crystal, symmetry, system, theory, remark, result
MoIr₃Si₅, #156, -, mBEEF, -, average DOS within approximately ±0.2 eV of the Fermi level 0.143 states/eV per atom
Ti₂Ni₄AlGa, #123, -, GGA-PBEsol, -, average DOS within approximately ±0.2 eV of the Fermi level 0.912 states/eV per atom; modulus of rigidity (Hill average) 51.53 GPa; E_Hill 140.8 GPa; elastic stiffness c11 283.5 GPa; elastic stiffness c12 92.79 GPa; elastic stiffness c13 163.2 GPa
AgCu₅, #189, -, HISS, -, average DOS within approximately ±0.2 eV of the Fermi level 0.227 states/eV per atom
FePd₂Ni, #10, under 12 GPa pressure, vdW-DF-C09, -, average DOS within approximately ±0.2 eV of the Fermi level 0.941 states/eV per atom; average Fermi velocity 3.075 10⁵ m/s; spin polarisation near the Fermi level -69.63 %; maximum atom-resolved spin moment 2.918 μB
TiAgCu₂, #25, -, HSE03, -, average DOS within approximately ±0.2 eV of the Fermi level 0.449 states/eV per atom
HfNbC2, P4/mmm, -, LDA, -, average DOS within approximately ±0.2 eV of the Fermi level 0.294 states/eV per atom; average Fermi velocity 7.143 10⁵ m/s
Pu4As3P, Pm-3m, "+1.5% biaxial strain in the (001) plane, other dimensions held", HSE, "doubtful: the cells may be in different spin or electronic states, so their differences needn't come from the stated change", average DOS within approximately ±0.2 eV of the Fermi level 0.635 states/eV per atom; spin polarisation near the Fermi level 94.47 %; maximum atom-resolved spin moment 4.719 μB
PtAg3, Pm-3m, -, SOGGA, -, average DOS within approximately ±0.2 eV of the Fermi level 0.309 states/eV per atom; average Fermi velocity 7.948 10⁵ m/s; relative energy E_rel (reference: I4/mmm structure) -5.12 meV per atom
Sr₂Cu₂GaGe₃, #38, -, HSE, -, average DOS within approximately ±0.2 eV of the Fermi level 0.340 states/eV per atom
Mn3Fe3Pt2Ni2, P4mm, at 1.5 GPa, GAM, -, average DOS within approximately ±0.2 eV of the Fermi level 0.658 states/eV per atom; spin polarisation near the Fermi level -38.57 %; maximum atom-resolved spin moment 3.789 μB
NbMn₃Te₄, #215, -, HSE, -, average DOS within approximately ±0.2 eV of the Fermi level 0.329 states/eV per atom; spin polarisation near the Fermi level -100 %; maximum atom-resolved spin moment 4.254 μB
Ta₆C, #162, -, MS-PBEl, -, average DOS within approximately ±0.2 eV of the Fermi level 0.817 states/eV per atom
cubic ZrPt₃, -, -, GGA-PBEsol, -, average DOS within approximately ±0.2 eV of the Fermi level 0.162 states/eV per atom
NbAu2Co, P4/mmm, -, GGA-PBEsol, -, average DOS within approximately ±0.2 eV of the Fermi level 1.316 states/eV per atom; average Fermi velocity 1.923 10⁵ m/s; spin polarisation near the Fermi level 41.49 %; modulus of rigidity (Hill average) 39.62 GPa; E_Hill 111.4 GPa; elastic stiffness c11 233.0 GPa
Co2PdGeSi2, P4/mmm, at 6 GPa, GGA-PBEsol, -, average DOS within approximately ±0.2 eV of the Fermi level 0.653 states/eV per atom; spin polarisation near the Fermi level -35.24 %; maximum atom-resolved spin moment 0.469 μB
TiP, #225, -, WC, -, average DOS within approximately ±0.2 eV of the Fermi level 0.635 states/eV per atom; average Fermi velocity 5.255 10⁵ m/s